When tetragonal Cs₂NiBr₅ in I4mm is calculated with r²SCAN, the volume is 37.9 Å³/atom.
When trigonal LaY₂NO₂ in P3̄m1 is calculated with r2SCAN+SOC, the volume is 15.2 Å³/atom.
We ran DFT-LDA on Ba2CuO2F2 in I4/mmm and found that its formation energy is -2.98 eV/atom.
When monoclinic SnSeS₄ in P2/m is calculated with HSE, the theoretical band gap is 1.58 eV.
When AgZnVS3O in P1 is calculated with TASK, the hole mass (harmonic mean over directions) is 1.032 m_e.
We ran HSE on monoclinic ordered Sr₁.₅Ca₀.₅MgSe₃ in C2 and found that its theoretical band gap is 3.09 eV.
When Cu2IrZn in P4/mmm is calculated with RPA@r2SCAN, the formation energy is -0.11 eV/atom.
When Si3C in R3m (at 2.5 GPa) is calculated with HSE03, the theoretical band gap is 0.00 eV.
When tetragonal LiSr₂PO in P4/mmm is calculated with r²SCAN, the formation energy is -1.83 eV/atom.
We ran PET-MAD-S 1.6 (machine-learned potential) on hexagonal Sc₃CuZn₃Si₂ in P6̄2m and found that its bulk modulus is 91 GPa.
When CsAlH2 in Cmcm is calculated with HSE, the lattice constant a is 6.072 Å, the lattice constant b is 13.03 Å, the lattice constant c is 4.852 Å, the density is 2.800 g/cm³ and the mean distance to the nearest neighbour is 2.009 Å.
We ran r²SCAN on chalcopyrite AgGaS2 in I-42d (-0.75% uniaxial strain along [001]) and found that its static dielectric constant is 9.0. In experiments on unstrained AgGaS2 (chalcopyrite, I-42d), the static permittivity is 8.37.